According to DFT (r2SCAN), amorphous In-Mg-Zn oxide (In:Mg:Zn = 3:1:2) (remark: a learned potential made the glass; not checked against measurements) has a mean electron effective mass, me* of 0.225 m₀, an optical dielectric constant of 4.26 and a density of 5.93 g/cm³.